Calculated properties

Compound & Space group & System & experiment & Theory & Remark & Result \\
\hline
TiW$_2$NbO$_8$ & Cmmm, orthorhombic & (100) face, 10.1 Å film & - & MS1 & doubtful: it includes the strain energy of another functional's geometry & γ$_{surf}$ 1.1 J/m² \\
Sr2Ga3Al & P-6m2 & neutral Sr vacancy, 24-atom cell, from the pure elements & - & r2SCAN meta-GGA & - & formation energy E$_f$ 3.5 eV \\
AuCu$_3$ & Pmmm, orthorhombic & neutral V$_\text{Cu}$ (next to 2 Au and 10 Cu), 32-atom cell & - & r2SCAN meta-GGA & - & mean outward relaxation of the nearest neighbours around the defect -0.021 angstrom; largest host-atom relaxation distance 0.034 angstrom \\
LaNiO3 & R-3c & - & - & r2SCAN-L & - & average DOS within approximately ±0.4 eV of the Fermi level 0.188 states/eV per atom; DOS spin polarization near E$_F$ 25.37 %; largest local spin magnetic moment μ$_{spin}$ 0.881 μ_B \\
TiCoAl$_4$ & Amm2, orthorhombic & neutral C$_\text{i}$, 36-atom cell, from the pure elements & - & r2SCAN meta-GGA & - & formation energy E$_f$ 1.1 eV \\
Ta$_2$Pd$_3$ & I4/mmm, tetragonal & - & - & HSE06 hybrid DFT & doubtful: it includes the strain energy of another functional's geometry & enthalpy of formation -0.4 eV per atom \\
Hf$_3$Zr$_4$CN$_6$ & P1, triclinic & B$_\text{N}$ (site 1 of 6), 1 in 12 & - & r2SCAN meta-GGA & - & average DOS within approximately ±0.4 eV of the Fermi level 0.274 states/eV per atom \\
VPt$_2$Pd$_6$ & Fmmm, orthorhombic & (100) face, 5.8 Å film & - & r2SCAN meta-GGA & - & average DOS within approximately ±0.2 eV of the Fermi level 0.962 states/eV per atom \\
GeO$_2$ & C2/m, monoclinic & - & GeO2 (phase not stated): formation enthalpy -580 kJ/mol, or -2.004 eV/atom (298 K) & r2SCAN meta-GGA & - & enthalpy of formation -1.8 eV per atom \\
YScInN3 & P4/nmm & - & - & DFT (PBEsol) & - & bulk elastic modulus 180 GPa \\
TaWMo$_4$Al$_2$ & R-3m, rhombohedral & (11-20) face, 6.6 Å film & - & HSE06 hybrid DFT & - & average DOS within approximately ±0.2 eV of the Fermi level 0.740 states/eV per atom \\
Ga4N3P & - & (11-20) film, about 8 Å thick (on the ordered crystal's own axes) & - & BEEF-vdW & - & ionization potential (IP) 5.1 eV \\